First-principles data

Formula, Space group, Theory, m_e* [m_e]
Na3AcSb2Se6, C2/m, r2SCAN+rVV10, 0.72
CuLaMgS3, "P2_1/m, monoclinic", r²SCAN, 0.59
CdH3I3S, "Pm, monoclinic", r2SCAN+rVV10, 0.30
barium holmium niobate, "Fm-3m, cubic", r²SCAN, 0.76
Br6InLiSr2, "R3, rhombohedral", r2SCAN+rVV10, 0.97
AlBrCl4Sn, "C2/m, monoclinic", r2SCAN+rVV10, 0.82
LiOScSe, "I-4m2, tetragonal", r²SCAN, 1.10
chromous phosphate, "P2_1/c, monoclinic", r2SCAN+U, 14.00
DyNa3S6Tb2, "C2/m, monoclinic", r²SCAN, 0.54
C13H16N4O2, "P-1, triclinic", r2SCAN+rVV10, 2.70
IrS4Ta, "Pmn2_1, orthorhombic", r2SCAN+rVV10, 1.10
MgPtO3, Cmcm, r²SCAN, 1.10